## InGaZnO4 (P2/m), vacancy of Zn, Ga and Zn ordered in rows, charge -2, atom: Ga with 5 O at 1.87 to 2.02 Å, 3.1 Å from the defect
DFT (r2SCAN) results
ground-state partial charge on gallium from Bader analysis: 1.93 e
Δq<sub>Bader</sub>(Ga) relative to the pristine bulk: 0.00 e